First-principles data

We ran r2SCAN+rVV10 on V_Hg^0 in AlBr5Hg2 (P21, monoclinic) (mercury chemical potential at its upper limit) and found that its defect formation energy is 0.75 eV.
When V_Ni^0 in MnNi27O28 (C2/m, monoclinic) (nickel chemical potential at its upper limit) is calculated with r2SCAN+U, the defect formation energy is 1.64 eV.
When v_O^0 in glaserite-type K3O8ScV2 (oxygen chemical potential at its upper limit) is calculated with r2SCAN, the defect formation energy is 5.00 eV.
We ran r2SCAN on V_C^0 in C3CrHf3 (Cm, monoclinic) (carbon chemical potential at its upper limit) and found that its defect formation energy is 2.09 eV.
When a neutral V vacancy in VP2O6 (C2/c) (V-rich) is calculated with r2SCAN+U, the defect formation energy is 3.12 eV.
When V_Ag^0 in AgCuRbS4Ta (Ama2, orthorhombic) (silver chemical potential at its upper limit) is calculated with r2SCAN, the defect formation energy is 1.06 eV.
We ran r2SCAN on V_Mn^0 in Ga3MnRu2 (P4/mmm, tetragonal) (manganese chemical potential at its upper limit) and found that its defect formation energy is 0.45 eV.
We ran r2SCAN on a neutral Al vacancy in Lu3Al3V2O12 (Ia-3d) (Al-rich) and found that its defect formation energy is 4.98 eV.